Computed values

Q: What does RPBE//rev-vdW-DF2 give for the surface step Pt(CH2CHCH2)2* + O* → Pt(CH2CHCH2)(CH2CCH2)* + OH* on the (111) face of platinum (remark: this method puts whole depositions too far uphill)?
A: The reaction energy with each species adsorbed separately is 0.00 eV.

Task: estimate the r²SCAN ΔSCF on r²SCAN+rVV10 geometries result for a surface Hf atom (bonded to 6 O, and to Cl of the adsorbate; 1.4 Å below the adsorbate-free surface's top heavy atom; one of 4 alike) beside reacted WCl6 (split into Cl5W (on Hf and O) and Cl (on Hf)) on clean monoclinic HfO2(-111) surface (0.76 nm⁻² coverage) (remark: its lab check passed, but had no case like this; other products may be lower; less sure for a transition metal in a compound).
Answer: Hf 4f7/2 core-level shift with respect to the substrate line -0.03 eV, Hf 4f7/2 CLS in the initial-state approximation, relative to the substrate peak -0.01 eV and core-hole screening contribution to the Hf 4f7/2 BE shift relative to the substrate signal -0.02 eV

Q: What does r²SCAN on PBEsol geometries give for random substitution of titanium by cobalt in TiSi2 (space group Fddd) (11.9 defects per 100 lattice sites, i.e. 36% of the Ti sublattice)?
A: The g(EF), electronic density of states per atom at the Fermi level is 0.36 states/(eV atom).

Q: What does DFT-HSE06 give for interstitial oxygen near the interface between amorphous Al2O3 and the underlying amorphous InGaZnO4 (within amorphous Al2O3, 0.9 Å off interface 2, attached to 2 O in charge state q = +2, to 3 Al in charge state q = -2) (remark: one site in one model)?
A: The net spin magnetic moment in charge state -1 is 1 Bohr magnetons, the length of the shortest bond formed by the O atom, with Al, charge state -1 is 1.837 Å, the intrinsic atomic orbital charge, O atom, q = -1 is -0.56 e and the Hirshfeld spin moment of the O atom carrying the most spin, charge state -1 is 0.69 Bohr magnetons.

Task: estimate the PBEsol on HSE06 geometries result for Ge incorporated on the Zr sublattice adjacent to Mg incorporated on the Zr sublattice in baddeleyite (ZrO2) (charge -1, spin 1/2, about C1 symmetry, nucleus: Ge with 6 O at 1.85 to 2.04 Å, part of the defect, 1.85 Å from the atom with the most spin) (remark: this charge is never the stable one; the isotropic part lacks core polarization).
Answer: isotropic hyperfine coupling A_iso of the ⁷³Ge nucleus 7.77 MHz and ⁷³Ge anisotropic hf coupling A_aniso (A∥ = A_iso + 2A_aniso) 0.16 MHz

Task: estimate the LAK on r²SCAN geometries result for an O atom (bonded to 3 Ga; 3.23 Å from the defect) at an O vacancy (charge +2; the missing O was bonded to 1 In and 2 Ga; nearest metals Ga at 1.9 Å, In at 2.2 Å, Ga at 2.3 Å, Ga at 3.2 Å and Ga at 3.3 Å) in amorphous oxide of In and Ga in the atomic ratio 1:5 (remark: such values missed their lab check; a learned potential made the glass).
Answer: ¹⁷O quadrupolar coupling constant C_Q 4.27 MHz

Task: estimate the HISS result for Fe replacing Ga near the interface of Si3N4 on the polar GaN surfaces (3.2 Å inside GaN from interface 1, Si3N4/GaN on the (0001) Ga face) (remark: one site in one model).
Answer: ε(0/-1) − E_VBM, GaN 2.52 eV

Q: What does HSE06 on r²SCAN geometries give for a Zn atom (bonded to 4 O; 3.88 Å from the defect) at an O vacancy with one H 2.2 Å away (charge -1; as H on metal; the missing O was bonded to 2 Ga and 1 Zn; the metals nearest to the vacant site are Ga at 1.6 Å, Ga at 1.6 Å, Zn at 2.1 Å, Ga at 3.2 Å and Zn at 3.4 Å) in amorphous InGaZnO4 quenched at 3 K/ps (remark: such values missed their lab check; a learned potential made the glass; metals trap two of the electrons, and in HSE06 such forms are almost never as stable as charge +1)?
A: The C_Q(⁶⁷Zn) is 36.0 MHz.

Task: estimate the DFT-r2SCAN result for the Au interstitial in FeSi-type RuSi (space group P213).
Answer: Au–Si nearest-neighbour bond length for charge +1 2.22 Å, Au–Si nearest-neighbour bond length for charge 0 2.22 Å and Au–Si nearest-neighbour bond length for charge -1 2.21 Å

Q: What does r²SCAN+rVV10 give for a monolayer of SnS-type Pb2STe whose upper sublayer holds Pb and S and whose lower sublayer holds Pb and Te (structure relaxed starting from a polar configuration) (remark: not checked against measurements; another form is lower than the polar one)?
A: The shortest Pb–S interatomic distance for Pb with 5 neighbours is 2.68 Å, the maximum Pb-S distance for Pb with 5 neighbors is 3.56 Å, the shortest Pb–Te interatomic distance for Pb with 5 neighbours is 3.00 Å and the maximum Pb-Te distance for Pb with 5 neighbors is 3.24 Å.

Task: estimate the r²SCAN+rVV10//rev-vdW-DF2 result for the reaction Ni(CH2CHCH2)(Cp)* → Ni(cyclo[CCHCHCHCH])(CH2CHCH2)* + H* on Al/Ni-terminated NiAl(110) precovered with 3.0 (Cp) per nm² (cell cross-section 1.64 nm^2) (remark: the same calculation in rev-vdW-DF2 missed its lab check on clean surfaces' barriers; the clean surface's cell may differ in width).
Answer: transition-state energy relative to that on the clean surface, both referenced to the gas phase 0.93 eV

Q: What does rev-vdW-DF2 give for Zn substituting for one Si atom at a depth of 5.0 Å in Si/Ti-terminated TiSi(210) (lattice constants b < c < a)?
A: The h_Zn above the clean-surface top atomic plane is -4.96 Å, the off-center displacement of Zn is 0.04 Å, the nearest Zn–Si separation is 2.39 Å, the nearest Zn–Ti separation is 2.58 Å, the partial charge on Zn from Bader analysis is -0.86 e and the maximum displacement of the host atoms is 0.07 Å.

Q: What does rev-vdW-DF2 give for the reaction HfCp2Cl2* + SiI3* → HfCp2Cl* + SiClI3* on Si-terminated HfSi(210) (axes b < c < a) (remark: this method missed its lab check; an adsorbate has partly split; only an estimate, as no saddle converged)?
A: The E_act vs. separately adsorbed reactants is 1.56 eV.

Task: estimate the r²SCAN+rVV10//rev-vdW-DF2 result for CH3CH(CH3)OH(ads) → CH3CH(CH3)O(ads) + H(ads) on Ru(0001) with 1.3 nm⁻² of preadsorbed 2,4-dimethylpentadienyl (1.59 nm² cell, dmpd: 2,4-dimethylpentadienyl) (remark: the same calculation in rev-vdW-DF2 missed its lab check on clean surfaces' barriers; any barrier to entering the layer is left out).
Answer: transition-state level on the energy profile, with the gas-phase reactant as zero -0.33 eV

Q: What does RPBE at r²SCAN's lattice give for Sn on In's site next to interstitial H in CuAu-I ordered InGaAs2 (space group P-4m2) (In and Ga in alternate (001) planes (the real alloy is mostly random), charge 0, Cs symmetry, local vibrational mode: the 3rd highest of 3, a bend or wag of H across its bond to Sn)?
A: The ω_harm (64-site cell, 1 k-point) is 631 cm^-1.

Q: What does DFT-r2SCAN give for Be incorporated on the Ga sublattice adjacent to the Be interstitial in GaN (charge +1, Cs symmetry, atom: the defect's Be with the longer distance to its nearest N, with 4 N, 1 Be and 3 Ga as neighbours)?
A: The largest principal self-force constant with all other atoms frozen is 17.8 eV/Å², the self-force constant along the middle principal axis with the rest of the lattice frozen is 13.8 eV/Å² and the on-site force constant along the softest direction (all other atoms fixed) is 6.57 eV/Å².

Q: What does r²SCAN+rVV10 give for magnesium-doped tetragonal Hf0.25Zr0.75O2 (space group P42/nmc) with Mg on 3.12% of its cation sites and compensating vacancies on 1.56% of its O sites (zero stress, one Zr24Hf7MgO63 special quasirandom structure (SQS)) (remark: not checked against measurements)?
A: The shortest pseudocubic lattice parameter is 5.072 Å, the intermediate pseudocubic lattice parameter is 5.072 Å and the length of the longest pseudocubic cell edge is 5.178 Å.

Task: estimate the DFT-r2SCAN result for an O atom (bonded to 3 Ga; 3.81 Å from the defect) at interstitial H (charge -1; as a hydroxyl; nearest metals Ga at 2.5 Å, Ga at 2.5 Å, Ga at 2.7 Å, Ga at 2.9 Å and Ga at 3.1 Å) in amorphous Ga2O3 (remark: such values missed their lab check; a learned potential made the glass; metals trap two of the electrons).
Answer: ¹⁷O quadrupolar coupling constant C_Q 5.69 MHz and quadrupolar asymmetry parameter ηQ 0.63

Q: What does RPBE//r²SCAN+rVV10 give for the reaction O-H* + TiCl4 → O-TiCl3* + HCl (first ligand exchange) on Ge(100)-(2×1) with OH-Ge-Ge-H dimers, all oriented the same way along the row (periodic surface cell, 1.28 nm²) (remark: r2SCAN+rVV10 missed its lab check on barriers)?
A: The transition-state energy relative to the adsorbed state is 0.63 eV, the TS energy vs. separated reactants is 0.83 eV, the Ea,rev (from adsorbed products) is 0.42 eV and the energetic span δE, max(Ej − Ei) with state j after state i, desorption included is 0.83 eV.

Q: What does rev-vdW-DF2 give for the reaction CHNH* → CNH* + H* on Al/Ru-terminated RuAl(110)?
A: The carbon-hydrogen distance in the activated complex (bond being broken) is 1.40 Å, the modulus of the imaginary harmonic frequency of the transition structure on a rigid slab is 595 cm^-1, the Q_ads^TS (Bader, net) is -0.48 e and the zero-point energy contribution to the forward activation barrier is -0.21 eV.

Q: What does RPBE-D3//r²SCAN+rVV10 give for SiH2(NEt2)2 adsorbed on a free monolayer of WS2 (associative (non-dissociative) adsorption at 0.72 nm⁻²) (remark: not checked against measurements)?
A: The Ead (negative values indicate attraction to the surface) is -0.79 eV.

Task: estimate the DFT-HSE06 result for Au incorporated on the Ga sublattice in GaP (charge +1, spin 3/2, about Td symmetry, nucleus: Ga with 4 P at 2.36 Å, 6.67 Å from the atom with the most spin, mean of 12 alike) (remark: the ground state is unsure; the isotropic part lacks core polarization).
Answer: gallium-69 hyperfine parameter along the principal axis of weakest coupling -3.52 MHz, gallium-69 hyperfine parameter along the principal axis of second-strongest coupling -3.71 MHz and largest-magnitude principal value of the ⁶⁹Ga hyperfine tensor -3.93 MHz

Q: What does BEEF-vdW on rev-vdW-DF2 geometries give for an ordered monolayer of the alcohol C8H18O (R-OH → RO* + H*, R = octyl, H* on a surface anion) on bare (1-102)-oriented α-Al2O3 substrate (packing density 2.74 molecules/nm², 2 per supercell) (remark: this kind of calculation missed its lab check; such changes were mostly too negative)?
A: The Φ_coated − Φ_uncoated (step in E_vac at zero band bending) is -0.46 eV.

Q: What does DFT-r2SCAN give for an In atom (bonded to 6 O; 3.79 Å from the defect) at an O vacancy holding two H (charge 0; as two H on metals; the missing O was bonded to 3 In and 1 Ga; nearest metals Ga at 1.8 Å, In at 2.3 Å, In at 2.4 Å, In at 2.5 Å and In at 3.6 Å) in amorphous 10:1:1 indium-gallium-zinc oxide (remark: not checked against measurements; a learned potential made the glass; includes a lasting rearrangement of the glass; with the core hole its sign may differ)?
A: The In 1s binding energy shift in the initial-state approximation, relative to the In mean in the pristine film is 0.00 eV and the In 1s binding energy shift in the initial-state approximation, relative to the same atom without the defect is -0.02 eV.